With HSE06+D3(BJ), we obtain for Sb at the Se position (Sb_Se) (site 3 of 5) in TiSn4Se10 in P-3m1, No. 164 (2.5% Sb doping) a calculated energy gap between occupied and unoccupied states of 0.000 eV and a calculated largest energy gap near the Fermi level of 0.285 eV. Calculations on Br at the Se position (Br_Se) in HfZr2S4Se2 in P-3m1, No. 164 (1 out of 8) with DFT-PBEsol yield a calculated energy gap between occupied and unoccupied states of 0.000 eV. With vdW-DF3-opt1, we obtain for Ga3PAsSb in P-4m2, No. 115 a calculated energy gap between occupied and unoccupied states of 0.076 eV. Calculations on Ti at the Ga position (Ti_Ga) in GaS in R-3m, No. 166 (12.5% Ti doping) with HLE17 yield a calculated energy gap between occupied and unoccupied states of 0.000 eV. With r2SCAN0, we obtain for W at the Hg position (W_Hg) in cinnabar (HgS) in P3_221, No. 154 (1 out of 12) a calculated energy gap between occupied and unoccupied states of 0.000 eV, a total spin magnetic moment of the cell of 2 μ_B and a maximum site-projected spin moment of 1.781 μ_B. Calculations on As at the vanadium position (As_V) in MgVO3 in Cmcm, No. 63 (1 out of 6) with HSEsol yield a calculated energy gap between occupied and unoccupied states of 1.766 eV, a total spin magnetic moment of the cell of 4 μ_B and a maximum site-projected spin moment of 0.774 μ_B. Calculations on Ga at the Cd position (Ga_Cd) (site 4 of 7) in Cd7HgSe7Te in P3m1, No. 156 (14.3% Ga doping) with r2SCAN+rVV10 yield a calculated energy gap between occupied and unoccupied states of 0.000 eV. With hybrid DFT (HSE06), we obtain for Pb at the Sb position (Pb_Sb) in a sheet of CoSb2O3Br2 (12.5% Pb doping) (remark: not the ground state) a calculated energy gap between occupied and unoccupied states of 1.766 eV, a total spin magnetic moment of the cell of 13 μ_B and a maximum site-projected spin moment of 2.964 μ_B. Calculations on Sb at the Te position (Sb_Te) in Bi2O2Te in I4/mmm, No. 139 (1 out of 5) with hybrid DFT (HSE06) yield a calculated energy gap between occupied and unoccupied states of 0.000 eV. Calculations on a neutral Ga-on-Te antisite in In2Ga2S3Te in P3m1 (32-atom cell) with r2SCAN+D3(BJ) (remark: doubtful: the moment doesn't fit the electron count, so bands are partly filled on this k-mesh) yield a calculated energy gap between occupied and unoccupied states of 0.000 eV. With hybrid DFT (HSE06), we obtain for Te substituting for S in Ag3SbS2Se2 in C2 (1 in 8) a calculated energy gap between occupied and unoccupied states of 0.769 eV. With hybrid DFT (HSE06), we obtain for RbKSn2Bi2 in P3m1, No. 156 a calculated energy gap between occupied and unoccupied states of 0.167 eV. With HISS, we obtain for TiCl3 in C2/c, No. 15 a calculated energy gap between occupied and unoccupied states of 3.259 eV and a maximum site-projected spin moment of 0.869 μ_B. Calculations on a neutral Nb vacancy in KSrNb2O6F in Immm (44-atom cell) with DFT-PBEsol yield a calculated energy gap between occupied and unoccupied states of 0.762 eV. Calculations on Co at the Nb position (Co_Nb) in KNbO3 in P4mm, No. 99 (16.7% Co doping) with DFT (r2SCAN) yield a calculated energy gap between occupied and unoccupied states of 0.108 eV. With DFT (r2SCAN), we obtain for In5GaSb6 in P2, No. 3 a calculated energy gap between occupied and unoccupied states of 0.024 eV. Calculations on B substituting for Si (site 4 of 5) in SnGe2Si5 in P1 (1 in 30) with GFN1-xTB (tight binding) yield a calculated energy gap between occupied and unoccupied states of 0.000 eV. Calculations on Fe at the Ta position (Fe_Ta) in thoreaulite (Ta2SnO6) (1 out of 8) with RS-DDH yield a calculated energy gap between occupied and unoccupied states of 0.550 eV, a total spin magnetic moment of the cell of 3 μ_B and a maximum site-projected spin moment of 1.875 μ_B. With DFT (LDA), we obtain for CdInAsS in R3m, No. 160 a calculated energy gap between occupied and unoccupied states of 0.000 eV. With hybrid DFT (HSE06), we obtain for Pd substituting for Bi (site 2 of 2) in SrBi2O4 in C2/m (1 in 8) a calculated energy gap between occupied and unoccupied states of 1.739 eV, a total spin magnetic moment of the cell of 1 μ_B and a maximum site-projected spin moment of 0.413 μ_B. With TM, we obtain for a neutral O vacancy defect (Vac_O) (site 2 of 5) in MgCrO4 in C2/m, No. 12 (simulation box of 24 atoms) a calculated energy gap between occupied and unoccupied states of 0.745 eV. Calculations on Ga substituting for Te in InSiTe3 in P-31m (1 in 18) with hybrid DFT (HSE06) yield a calculated energy gap between occupied and unoccupied states of 0.000 eV. Calculations on Ag at the In position (Ag_In) in hexagonal GdInO3 (1 out of 6) with DD-RSH-CAM yield a calculated energy gap between occupied and unoccupied states of 2.880 eV, a total spin magnetic moment of the cell of 42 μ_B and a maximum site-projected spin moment of 6.989 μ_B. With SG4, we obtain for SnGeSi6 in P3m1, No. 156 a calculated energy gap between occupied and unoccupied states of 0.000 eV. With DFT (LDA), we obtain for MgHg3Te4 in I-42m a calculated energy gap between occupied and unoccupied states of 0.000 eV. Calculations on vanadium at the Ge position in AgTlGeF6 in F-43m, No. 216 (1 out of 4) with LAK yield a calculated energy gap between occupied and unoccupied states of 0.000 eV. With hybrid DFT (HSE06), we obtain for a neutral O interstitial in BaTl2Cr2O8 in R-3m (26-atom cell) a calculated energy gap between occupied and unoccupied states of 1.837 eV, a total spin magnetic moment of the cell of 2 μ_B and a maximum site-projected spin moment of 1.628 μ_B. With HISS, we obtain for a neutral Cl vacancy defect (Vac_Cl) (site 4 of 5) in Li4CuCl5 in R3m, No. 160 (simulation box of 40 atoms) a calculated energy gap between occupied and unoccupied states of 1.207 eV, a total spin magnetic moment of the cell of 1 μ_B and a maximum site-projected spin moment of 0.039 μ_B. With hybrid DFT (HSE06), we obtain for Fe at the Mn position (Fe_Mn) in kutnohorite CaMnC2O6 (1 out of 4) a calculated energy gap between occupied and unoccupied states of 4.077 eV, a total spin magnetic moment of the cell of 19 μ_B and a maximum site-projected spin moment of 4.613 μ_B. With vdW-DF3-opt2, we obtain for a neutral Ti vacancy defect (Vac_Ti) in ZrTiGe2Te2 in P4mm, No. 99 (simulation box of 24 atoms) a calculated energy gap between occupied and unoccupied states of 0.000 eV. Calculations on Sb at the Te position (Sb_Te) (site 4 of 5) in Hg5ZnSeTe5 in P1, No. 1 (1 out of 15) with hybrid DFT (HSE06) yield a calculated energy gap between occupied and unoccupied states of 0.000 eV. With hybrid DFT (HSE06), we obtain for a neutral Si vacancy defect (Vac_Si) (next to 4 Sn) in Sn5Ge4Si3 in Pm, No. 6 (simulation box of 24 atoms) a calculated energy gap between occupied and unoccupied states of 0.000 eV.